An O atom (bonded to 1 In and 2 Ga; 3.64 Å from the defect) at an O vacancy (charge +2; the missing O was bonded to 1 In, 2 Ga and 1 Zn; nearest metals Ga at 2.3 Å, In at 2.4 Å, Ga at 2.5 Å, Ga at 2.8 Å and Zn at 2.9 Å) in amorphous InGaZnO4 was studied in HSE06 on r²SCAN geometries (remark: such values missed their lab check; a learned potential made the glass), where its C_Q (e²qQ/h) of ¹⁷O equals 5.29 MHz.